| compound | symmetry | method | result |
|---|---|---|---|
| Tb2OSeF2 | P6_3/m | r²SCAN | rms displacement at 298 K (F, c) 0.085 Å; rms displacement at 298 K (F, perpendicular to c) 0.089 Å |
| Hg2Tl5I4Br5 | I4/mcm | r2SCAN+rVV10 | rms displacement at 298 K (Tl, c) 0.200 Å; rms displacement at 298 K (Tl, perpendicular to c) 0.192 Å; rms displacement at 298 K (Hg, c) 0.169 Å; rms displacement at 298 K (Hg, perpendicular to c) 0.208 Å; rms displacement at 298 K (I, c) 0.184 Å; rms displacement at 298 K (I, perpendicular to c) 0.176 Å |